First-principles data

formula  space group  method  number of electrons in occupied 4d states per Nb atom  niobium 4d band centre (filled states only, Fermi level at zero) [eV]  number of electrons in occupied 5d states per Au atom  gold 5d band centre (filled states only, Fermi level at zero) [eV]  number of electrons in occupied 4s states per Ga atom  gallium 4s band centre (filled states only, Fermi level at zero) [eV]
orthorhombic NbAuGaAl  Pmmm  r²SCAN  4.7  -2.44  9.5  -5.66  1.1  -7.39